First-principles data

Formula & Symmetry & Theory & Remark & Energy relative to the composition-weighted average of MnCo2Sn and MnRu2Sn in their P4/mmm forms [meV atom⁻¹] \\
\hline
MnCoRuSn & Pmmm & DFT-LDA & doubtful: it includes the strain energy of another functional's geometry & 55.52 \\